DFT results

crystal	symmetry	system	theory	remark	result
rhombohedral barium titanate	-	point defect Ir_{Ba}, atoms exchanged with reservoirs of the pure elements	hybrid DFT (HSE06)	a hybrid suits this metal reservoir poorly; not checked against measurements	formation energy E_f of the defect with charge +1 for a Fermi level at the top of the valence band 5.73 eV; formation energy E_f of the defect with charge 0 for a Fermi level at the top of the valence band 8.45 eV; formation energy E_f of the defect with charge -1 for a Fermi level at the top of the valence band 11.22 eV
gamma-indium monoselenide	-	point defect Au_{i}, best-case growth conditions for incorporation, μ_Au = 0 eV with the elemental standard state as zero	r2SCAN+rVV10 with HSE06 band edges	a lower state may be missing; the defect may not keep this charge in a larger cell; not checked against measurements	formation energy E_f of the defect with charge +2 for a Fermi level at the top of the valence band 1.44 eV
cubic MgZn7Se8	F-43m	point defect Si_{Se}, ordered alloy, 16e site, 4 Zn neighbours at a mean 2.47 Å, pure elements as reservoirs	hybrid DFT (HSE06)	not checked against measurements	formation energy E_f of the defect with charge -2 for a Fermi level at the top of the valence band 7.91 eV
cubic Ga3AlP4	P-43m	point defect Sb_{Ga}, ordered alloy, under the most favorable growth conditions for the defect, Δμ_Sb = 0 eV and Δμ_Ga = -1.05 eV relative to the elemental phases	r2SCAN with HSE06 band edges	not checked against measurements	formation energy E_f of the defect with charge +2 for a Fermi level at the top of the valence band -0.21 eV; formation energy E_f of the defect with charge +1 for a Fermi level at the top of the valence band 0.79 eV; formation energy E_f of the defect with charge 0 for a Fermi level at the top of the valence band 2.24 eV; E_form (E_F at midgap) 1.93 eV